Computed values

DFT (PBE) gives Ge2O6Ti (space group C2, No. 5) (under biaxial strain of -3% in the (010) plane) a lattice constant a of 9.374 Å, a lattice constant b of 5.174 Å, a lattice constant c of 5.699 Å, a density of 3.475 g/cm³, a mean distance to the nearest neighbour of 1.765 Å and a shortest distance from Ge to its first shell of neighbours of 1.751 Å.

DFT (PBEsol) gives ordered In0.75Ga0.25P (space group Amm2, No. 38) (applied [100]–[010] shear of +1.12%) an energy relative to the unstrained cell of 0.227 meV/atom and a shear stress of 0.267 GPa.

DFT (PBEsol) predicts that CaSi2Tl2 (space group P4mm, No. 99) (under biaxial strain of -1% in the (110) plane) has a lattice constant a of 4.476 Å, a lattice constant c of 7.023 Å, a density of 5.960 g/cm³, a mean distance to the nearest neighbour of 2.820 Å, a shortest distance from Si to its first shell of neighbours of 2.734 Å and a longest distance from Si to its first shell of neighbours of 3.243 Å.

DFT-LDA predicts that In2GaAlN4 (space group Pm) has a calculated smallest direct gap of 0.804 eV.